Compound	Space group	System	Functional	Remark	Result
wurtzite AlN	P63mc	C on N's site next to Ti on Al's site, charge +1, spin 1/2, about C3v symmetry, nucleus: Ti with 3 N at 1.92 Å and 1 C at 1.97 Å, part of the defect, 1.97 Å from the atom with the most spin	r²SCAN on HSE06 geometries	not checked against measurements	quadrupole coupling eQVzz/h of ⁴⁷Ti 36.0 MHz
anatase TiO2	I41/amd, no. 141	yttrium incorporated on the titanium sublattice, charge 0, spin 1/2, about C2v symmetry, nucleus: Ti with 6 O at 1.82 to 2.14 Å, 2.14 Å from the atom with the most spin, mean of 2 alike	r²SCAN on HSE06 geometries	a lower, rearranged state exists	quadrupole coupling eQVzz/h of ⁴⁷Ti 29.7 MHz; net spin on the atom (in its Voronoi cell) -0.021 electrons
baddeleyite (ZrO2)	-	titanium incorporated on the zirconium sublattice neighboring fluorine incorporated on the oxygen sublattice, charge 0, spin 1/2, on the O site with 3 Zr at a mean 2.09 Å, about C1 symmetry, nucleus: Ti with 6 O at 2.03 to 2.27 Å and 1 F at 2.14 Å, part of the defect and with the most spin	DD-PBE0 on HSE06 geometries	not checked against measurements	quadrupole coupling eQVzz/h of ⁴⁷Ti 52.2 MHz
antiferrodistortive SrTiO3	-	platinum incorporated on the titanium sublattice, charge +1, spin 1/2, about C1 symmetry, nucleus: Ti with 6 O at 1.84 to 2.07 Å, 3.98 Å from the atom with the most spin	r²SCAN on HSE06 geometries	not checked against measurements; some of the distortion may be the host's own	quadrupole coupling eQVzz/h of ⁴⁷Ti 8.06 MHz
HfSiO4	I41/amd	Ti on Hf's site next to interstitial H, charge 0, spin 1/2, about C1 symmetry, nucleus: Ti with 8 O at 2.03 to 2.33 Å, part of the defect and with the most spin	DD-PBE0 on HSE06 geometries	not checked against measurements	quadrupole coupling eQVzz/h of ⁴⁷Ti 71.5 MHz
polar orthorhombic HfO2	Pca21, no. 29	hydrogen interstitial neighboring titanium incorporated on the hafnium sublattice, charge -3, spin 1, about C1 symmetry, nucleus: Ti with 7 O at 2.18 to 2.41 Å, part of the defect and with the most spin	DD-PBE0 on HSE06 geometries	not checked against measurements; the electron may be partly the host's own; the sign means little, as η is near 1	quadrupole coupling eQVzz/h of ⁴⁷Ti -26.1 MHz
B1 MgO	-	oxygen-site vacancy neighboring titanium incorporated on the magnesium sublattice, charge -1, spin 3/2, about C4v symmetry, nucleus: Ti with 5 O at 2.23 to 2.36 Å, part of the defect and with the most spin	hybrid DFT (HSE06)	not checked against measurements	quadrupole coupling eQVzz/h of ⁴⁷Ti 18.0 MHz; field-gradient asymmetry η 0.00